Simulation summary

Formula  Space group  Case  Theory  Result
orthorhombic AlBN2  Pmc21, no. 26  -  r²SCAN  longest Al bond length in the first coordination shell 1.883 angstrom
orthorhombic GaAl2As2Sb  Imm2, no. 44  +1.2% (010) biaxial strain  r²SCAN  longest Al bond length in the first coordination shell 2.670 angstrom; relative change in the (010) interplanar spacing -0.650 %
orthorhombic ScIn2AlN4  Amm2, no. 38  P = 5 GPa  r²SCAN  longest Al bond length in the first coordination shell 1.963 angstrom; change in cell volume -3.001 %